DFT (PBEsol) run on TaV3WRu (Imm2) finished: formation energy = -0.18 eV per atom
HSE06 hybrid DFT run on Zn2CdHgS3Se (Pm) finished: formation energy = -0.72 eV per atom
r²SCAN-L run on Ni6Zn2N (Fm-3m) finished: formation energy = -0.19 eV per atom
HSE06 hybrid DFT run on SnGe2Si6C (Cm) finished: formation energy = 0.20 eV per atom
rVV10 run on Mg2Y2Au2AgZn (P-4m2) finished: formation energy = -0.58 eV per atom
r²SCAN+SOC run on Rh3AuAl4 (P4/mmm) finished: formation energy = -0.94 eV per atom
SG4 run on Mg2LiInSe4 (Cm) finished: formation energy = -0.96 eV per atom
rVV10 run on ordered MgSb1.5As0.5 (C2) finished: formation energy = -0.19 eV per atom
DFT-LDA run on CsInRuH6 (P312) finished: formation energy = -0.34 eV per atom
MS1 run on W3B2 (P4/mbm) finished: formation energy = -0.19 eV per atom
DFT (PBEsol) run on SrBe2P2 (P-3m1) finished: formation energy = -0.71 eV per atom
rVV10 run on ordered TiPtCuIn0.5Al0.5 (P-4m2) finished: formation energy = -0.56 eV per atom
PET-OMAD-S+D3(BJ) (machine-learned potential) run on Cd2SCl2 (P-3m1) finished: formation energy = -0.96 eV per atom
DFT-LDA run on VTa2N3 (R32) finished: formation energy = -1.81 eV per atom
r2SCAN meta-GGA run on Ca2RhNiGe2 (P-4m2) finished: formation energy = -0.65 eV per atom
AM05 run on ordered RbLiZn0.5Cd0.5Se2 (C222) (remark: doubtful: it includes the strain energy of another functional's geometry) finished: formation energy = -1.03 eV per atom
MACE-MPA-0 (machine-learned potential) run on Na2LiInBr2Cl4 (P1) finished: formation energy = -1.58 eV per atom
r²SCAN+D4 run on ordered AlSb0.25As0.75 (P21) finished: formation energy = -0.34 eV per atom
DFT (PBEsol) run on ordered NaZnGe0.5Sn0.5 (P-6m2) finished: formation energy = -0.04 eV per atom
r²SCAN+rVV10 run on BaCrNiAs2 (I-4m2) (remark: doubtful) finished: formation energy = -0.78 eV per atom
r2SCAN meta-GGA run on ordered AlP0.25As0.5Sb0.25 (Pmm2) finished: formation energy = -0.54 eV per atom
r²SCAN+rVV10 run on ZrMoNiSi3 (Amm2) (remark: doubtful: it includes the strain energy of another functional's geometry) finished: formation energy = -0.45 eV per atom
MACE-MPA-0 (machine-learned potential) run on ordered ZnSe0.5S0.5 (R3m) finished: formation energy = -0.36 eV per atom
r2SCAN meta-GGA run on CaAlIn5 (P4/mmm) finished: formation energy = -0.20 eV per atom
MACE-MPA-0 (machine-learned potential) run on NaSeO4 (P-1) finished: formation energy = -1.07 eV per atom
rSCAN run on Mg2In (I4/mmm) finished: formation energy = -0.08 eV per atom
r2SCAN meta-GGA run on Na2Mg2Si2O7 (P-31m) finished: formation energy = -2.85 eV per atom
HSE06 hybrid DFT run on MgSn3S2Se2 (R-3m) (remark: doubtful: it includes the strain energy of another functional's geometry) finished: formation energy = -0.61 eV per atom
DFT-LDA run on InAl4As4Sb (Imm2) (remark: doubtful: it includes the strain energy of another functional's geometry) finished: formation energy = -0.35 eV per atom
SevenNet-l3i5 (machine-learned potential) run on BaSrPtZn (R3m) finished: formation energy = -0.67 eV per atom
MACE-MPA-0 (machine-learned potential) run on ordered W0.75Mo0.25 (P4/nmm) finished: formation energy = 0.00 eV per atom
SCAN run on SrAgZn2Al (Imm2) (remark: doubtful: it includes the strain energy of another functional's geometry) finished: formation energy = -0.28 eV per atom